Simulation summary

orthorhombic WTiSi<sub>4</sub> in Amm2, +2% uniaxial strain along [100] by PBE => density of states within about 0.2 eV of the Fermi level 0.514 states/eV per atom